RbGaP(010) [C2/m], slab thickness = 7.9 Å by PBEsol -> γ$_{surf}$ 0.43 J m⁻²
Ti$_3$Mo$_2$C$_5$ [C2/m] by r2SCAN -> bulk modulus K 303 GPa
SrPtAuSn$_2$(100) [P4/nmm], slab thickness = 7.0 Å by r2SCAN (remark: doubtful) -> average DOS within approximately ±0.2 eV of the Fermi level 0.488 states/eV per atom
LaCoGe$_2$Si [Fmm2] by AM05 -> atomic volume 17.5 Å3/atom
CeSn$_3$S$_8$ [Pm$\bar{3}$m] by SevenNet-0 (machine-learned potential) -> Θ$_D$ (elastic) 166.0 K
Mn$_2$Au$_3$Al [P4mm] by PBEsol -> net magnetic moment μ 1.34 μB/atom
Fe5Pt6Ni [Cmmm], neutral Fe vacancy (site 2 of 3), 36-atom cell by PBEsol -> average DOS within approximately ±0.4 eV of the Fermi level 0.907 states/eV per atom, spin polarisation in the vicinity of the Fermi level -35.20 %, total spin moment m$_s$ of the cell 50.1 μ_B, maximum site-projected spin moment 3.085 μ_B
PbMn$_2$Br$_6$ [C2/m], sheet, 1L by HISS -> net magnetic moment μ 1.11 μB/atom
Zr$_3$O(11$\bar{2}$0) [P6$_3$22], slab thickness = 14.0 Å by r2SCAN -> γ$_{surf}$ 2.30 J m⁻²
Zr2PtPdGa2 [P-6m2], (11-20) surface, 8.9 Å film by PBEsol -> average DOS within approximately ±0.2 eV of the Fermi level 0.766 states/eV per atom
Ti$_6$Ni$_2$N(100) [C2/m], slab thickness = 20.1 Å by PBEsol -> work function Φ 4.62 eV
Heusler FeCo$_2$Ge, point defect Pb$_\text{Ge}$, with 12.5% lead by OFR2 -> average DOS within approximately ±0.4 eV of the Fermi level 0.815 states/eV per atom, spin polarisation in the vicinity of the Fermi level -58.07 %, total spin moment m$_s$ of the cell 46.71 μ_B, maximum site-projected spin moment 2.973 μ_B
KNaGe$_2$As$_2$ [P3m1] by LAK (remark: doubtful: it includes the strain energy of another functional's geometry) -> formation energy from the elements -0.33 eV per atom
Cr$_4$Al [I4/m] by LDA -> average DOS within approximately ±0.2 eV of the Fermi level 0.650 states/eV per atom
MnBiO$_4$ [Cmmm], point defect Mg$_\text{Mn}$, 1/4 substitution by PBEsol+DMFT -> largest long-lived d-shell local moment in the paramagnetic state 4.354 μ_B, highest instantaneous on-site magnetic moment of the d electrons 4.431 μ_B
MnCo$_3$B$_2$(110) [Fmm2], slab thickness = 3.6 Å by HSE06 -> calculated E$_{gap}$ 0.00 eV
NaLiTa$_2$S$_4$(10$\bar{1}$0) [P$\bar{3}$m1], slab thickness = 11.6 Å by PBEsol -> γ$_{surf}$ 1.50 J m⁻²
Zr$_3$VIn$_2$C$_2$ [P3m1], point defect P$_\text{C}$ (next to 3 V and 3 Zr), 1/8 substitution by SCAN+rVV10 (remark: doubtful: it includes the strain energy of another functional's geometry) -> substitution energy -0.62 eV
TaSi [Pnma] by PBEsol -> average DOS within approximately ±0.4 eV of the Fermi level 0.532 states/eV per atom
Ti$_2$Sn [P6$_3$/mmc], point defect Lu$_\text{Ti}$ (11-fold site), 1/24 substitution by HISS (remark: doubtful: the cell isn't fully relaxed) -> average DOS within approximately ±0.4 eV of the Fermi level 0.382 states/eV per atom
Ba$_2$TiNbO$_6$ [P4/mmm] by PBEsol -> average DOS within approximately ±0.4 eV of the Fermi level 0.200 states/eV per atom
MgPd$_7$As$_2$Te$_2$ [I4/mmm], point defect Ge$_\text{As}$, 1/4 substitution by optB88-vdW -> average DOS within approximately ±0.4 eV of the Fermi level 0.421 states/eV per atom
Sc$_2$N [R$\bar{3}$m], point defect Vac$_\text{N}^{0}$ (site 1 of 2), N-rich case, periodic cell with 24 atoms by HSE06 (remark: doubtful: it includes the strain energy of another functional's geometry) -> ΔE$_f$ 4.79 eV
Ag$_4$Hg$_2$Sn$_2$SeS$_7$ [P1] by LDA (remark: doubtful: it includes the strain energy of another functional's geometry) -> formation energy from the elements -0.32 eV per atom